First-principles data

Within HSE03, Ga₃Co₆Nb₂Ta [Immm] (remark: doubtful: it includes the strain energy of another functional's geometry) is found to have an energy of mixing from TaCo2Ga and NbCo2Ga in the Fm-3m structure of 0.608 meV/atom.

Ga₃Co₆NbTa₂ [Immm] was studied in HSE03 (remark: doubtful: it includes the strain energy of another functional's geometry), where its energy of mixing from TaCo2Ga and NbCo2Ga in the Fm-3m structure equals 0.528 meV/atom.